DFT results

dissociative electron ionization of gaseous SnH2(AsH3) to SnH2⁺ (as an ion–neutral complex), AsH3 and 2 electrons / B2GP-PLYP-D3(BJ)//ωB97X-D3(BJ) (remark: not checked against measurements) / thermochemical threshold at 0 K: 8.20 eV
the reaction SiH4* + Cl* → SiH3* + HCl* on Si-terminated NbSi2(10-12) / rev-vdW-DF2 (remark: not checked against measurements) / energy of reaction with all species adsorbed separately: 1.16 eV